Computed values

At the r²SCAN+rVV10 level, CO on amorphous InGaZnO4 with 6.9 OH/nm² (intact molecule, surface coverage 0.86 nm^-2) (remark: not checked against measurements; one small patch, and a learned potential made the glass; the surface is metastable, as it has a lower form; at best metastable, as a reacted form is lower in r2SCAN+rVV10; a bond of the surface opens) shows an adsorption energy (negative if bound) of -0.48 eV.
According to rev-vdW-DF2, V(NEtMe)4 adsorbed on bare Cu(111) (intact molecule, surface coverage 0.67 nm^-2) (remark: the same calculation in r2SCAN+rVV10 missed its lab check) has an adsorption energy (negative if bound) of -1.17 eV.
At the r²SCAN+rVV10//rev-vdW-DF2 level, TiCpCl3 adsorbed on Si-terminated C54-TiSi2(111) precovered with 7.3 CH3 per nm² (surface cell area 1.36 nm²) (remark: the same calculation in rev-vdW-DF2 missed its lab check on clean surfaces; the surface itself rearranges; the layer rearranges into a lower form than its reference; may include a further rebuilding of the surface) shows an adsorption energy E_ads (negative = bound) of -0.64 eV and a ΔE_ads relative to the clean surface (positive = weaker adsorption) of -0.04 eV.
According to rev-vdW-DF2, 3-hexyne adsorbed on Co(0001), with a full layer of H in fcc hollows (intact molecule, surface coverage 1.19 nm^-2) (remark: not checked against measurements; at best metastable, as a reacted form is lower in r2SCAN+rVV10) has an adsorption energy (negative if bound) of -0.78 eV.
At the optB88-vdW//rev-vdW-DF2 level, SiF4/Ir(111) (remark: the same calculation in rev-vdW-DF2 missed its lab check) shows an adsorption energy E_ads (negative = bound) of -0.30 eV and a formation energy relative to HF(g), SiH4(g) and H2(g) of -5.66 eV.
At the rev-vdW-DF2 level, HN(CH3)2 on Ni-terminated delta-Ni2Si(100) (axes b < a < c) (remark: this method missed its lab check) shows an adsorption energy E_ads (negative = bound) of -1.52 eV and a formation energy relative to CH4(g), NH3(g) and H2(g) of 0.37 eV.
At the RPBE//rev-vdW-DF2 level, HBr(ads) on Mo3Si(110) with Si termination (remark: the same calculation in rev-vdW-DF2 missed its lab check; some starts fell apart, so it may be short-lived) shows an adsorption energy E_ads (negative = bound) of 0.09 eV.
According to HSE06-D3//r²SCAN+rVV10, O2 adsorbed on low-cristobalite SiO2(101) with a surface Si–CH3 density of 4.9 nm⁻² (intact molecule, surface coverage 0.61 nm^-2) (remark: not checked against measurements; at best metastable, as a reacted form is lower in r2SCAN+rVV10) has an adsorption energy (negative if bound) of -0.07 eV.
According to rev-vdW-DF2, SiMe4 adsorbed on Ru(0001), with a full layer of H in fcc hollows (intact molecule, surface coverage 0.99 nm^-2) (remark: not checked against measurements) has an adsorption energy (negative if bound) of -0.34 eV.
According to r²SCAN+rVV10//rev-vdW-DF2, CO(ads) on O-precovered Rh(111) with an O areal density of 9.9 × 10^14 cm⁻² (surface cell area 1.01 nm²) (remark: the same calculation in rev-vdW-DF2 missed its lab check on clean surfaces; the layer rearranges into a higher form than its reference, and a lower one may exist; the search may have missed a lower arrangement of the layer; the slab's lower magnetic state isn't used) has an adsorption energy E_ads (negative = bound) of -1.39 eV and a ΔE_ads relative to the clean surface (positive = weaker adsorption) of 0.91 eV.
According to rev-vdW-DF2//r²SCAN+rVV10, bare m-HfO2(-111) with adsorbed HCOOH (intact molecule, surface coverage 0.76 nm^-2) (remark: at best metastable, as a reacted form is lower in r2SCAN+rVV10) has an adsorption energy (negative if bound) of -1.38 eV.
At the r²SCAN+rVV10 level, TiCl4 on the fully Si–H terminated 4H-SiC(0001) surface (intact molecule, surface coverage 1.02 nm^-2) (remark: not checked against measurements) shows an adsorption energy (negative if bound) of -0.30 eV.